Calculated properties

formula  symmetry  case  functional  theoretical direct gap Eg,dir [eV]
NaLuSe₂  R-3m, rhombohedral  (11-20) surface plane, 4.0 Å thick  sX-LDA  3.033
SrIn₂P₂  R-3m, rhombohedral  -  HSEsol  0.748